DFT results

Calculations on Mo2N deposited on O-terminated diamond(001) with r²SCAN with HSE06 band edges (remark: this method failed its lab check) yield an n-type Schottky barrier of 3.59 eV and a p-type Schottky barrier of 1.71 eV.